First-principles data

Q: What does r²SCAN ΔSCF give for the nearest metal to an H on metal at an O vacancy holding one H (charge -1; with two electrons trapped on metals) in amorphous In-Zn oxide (In:Zn = 1:2) (remark: not checked against measurements; a learned potential made the glass; most sites may ionize in a larger cell; some sites include a lasting rearrangement of the glass; most sites are probably less stable than at charge +1)?
A: The scatter (1σ) of the core-level Zn 2p binding-energy shift (over 23 sites where that is Zn) is 0.19 eV.

Q: What does ωB97X-D3(BJ) give for the gas-phase abstraction MoH2(EtCp)2 + OH → MoH2(cyclo[C(CH2CH2)CHCHCHCH])(EtCp) + H2O?
A: The reaction entropy at 298 K and 1 bar is 13.1 J/(mol K) and the zero-point contribution to the reaction enthalpy is -6.2 kJ/mol.